DFT results

formula & symmetry & system & functional & remark & result \\
\hline
LiScPtSi & F$\bar{4}$3m & biaxial ε$_∥$ = +1%, (001) plane & SevenNet-l3i5 (machine-learned potential) & - & strain energy 0.072 meV atom⁻¹; half-trace of the in-plane stress tensor (compression negative) 0.132 GPa \\
Sc$_2$GaAlN$_4$ & P2/m & -1% uniaxial deformation along [100] & r²SCAN & - & strain energy 1.223 meV atom⁻¹; stress along the uniaxial loading direction (positive for tension) -3.700 GPa \\
A15 Nb$_3$Ge & Pm$\bar{3}$n & -1.5% uniaxial deformation along [110] & GGA-PBEsol & doubtful & strain energy -0.381 meV atom⁻¹ \\
SrO$_2$ & Cmcm & biaxial ε$_∥$ = +1%, (001) plane & GGA-PBEsol & - & strain energy 1.382 meV atom⁻¹; half-trace of the in-plane stress tensor (compression negative) 1.260 GPa \\
rock-salt InSe & Fm-3m & +0.75% biaxial strain in the (001) plane & optB88-vdW & doubtful: the k-mesh, or the interpolation on it, may be too coarse & strain energy 0.954 meV atom⁻¹; half-trace of the in-plane stress tensor (compression negative) 0.593 GPa \\
In$_4$GaP$_2$Sb$_3$ & R3m & biaxial ε$_∥$ = +2.4%, (0001) plane & vdW-DF-cx & - & strain energy 10.51 meV atom⁻¹; half-trace of the in-plane stress tensor (compression negative) 2.195 GPa \\
rhombohedral graphite (C) & R-3m & +2% uniaxial strain along [11-20], other dimensions held & rVV10 & - & strain energy 11.15 meV atom⁻¹; stress along the uniaxial loading direction (positive for tension) 19.65 GPa \\
Fr5CuO2Po & P4/mmm & +1.5% uniaxial strain along [110], other dimensions held & r²SCAN+rVV10 & - & strain energy 0.874 meV atom⁻¹; stress along the uniaxial loading direction (positive for tension) 0.442 GPa \\